crystal	system	method	remark	I 3d5/2 BE (vs. E_vac of the adsorbate-free surface, one-point calibration to experiment) [eV]
TiO2(001) (anatase, hydroxylated, terminal OH at 4.7 nm⁻²)	I atom (bonded to Ti of the surface) of reacted SiH2I2 (split into H2ISi (on O) and I (on Ti)), surface coverage 0.78 nm⁻²	r2SCAN ΔSCF on r2SCAN+rVV10 geometries	its lab check passed, but had no case like this; the real surface's full reconstruction is left out; other products may be lower	624.14